Calculated properties

* amorphous Ga2O3, Ga atom (neighbours O at 1.82, 1.85, 1.88 and 1.88 Å; nearest metal Ga at 2.87 Å; 4.81 Å from the defect) at interstitial H (charge 0; as a hydroxyl; nearest metals Ga at 2.1 Å, Ga at 2.4 Å, Ga at 2.6 Å, Ga at 2.9 Å and Ga at 3.4 Å): HSE06 on r2SCAN geometries (remark: not checked against measurements; a learned potential made the glass; this method's Ga and In couplings were 30 to 70% too small in two measured radicals; the isotropic part lacks core polarization; this form is never the stable one in HSE06) isotropic average Tr(A)/3 of the ⁶⁹Ga hyperfine tensor 39.1 MHz, principal hyperfine parameter A_ii(⁶⁹Ga), smallest by absolute value 36.0 MHz, principal ⁶⁹Ga hyperfine coupling constant of intermediate magnitude 36.2 MHz, largest-magnitude ⁶⁹Ga A-tensor principal component 45.1 MHz
* amorphous InGaZnO4 generated with a cooling rate of 270 K/ps, Ga atom (neighbours O at 1.78, 1.89, 2.00 and 2.02 Å; nearest metal Ga at 2.83 Å; 1.67 Å from the defect) at an O vacancy (charge +1; the missing O was bonded to 1 In and 2 Ga; nearest metals Ga at 1.5 Å, Ga at 1.7 Å, In at 2.4 Å, In at 3.4 Å and In at 3.7 Å): r²SCAN (remark: not checked against measurements; a learned potential made the glass; this method's Ga and In couplings were 30 to 70% too small in two measured radicals; the isotropic part lacks core polarization; this form is never the stable one in HSE06) isotropic average Tr(A)/3 of the ⁶⁹Ga hyperfine tensor 728 MHz, principal hyperfine parameter A_ii(⁶⁹Ga), smallest by absolute value 689 MHz, principal ⁶⁹Ga hyperfine coupling constant of intermediate magnitude 691 MHz, largest-magnitude ⁶⁹Ga A-tensor principal component 804 MHz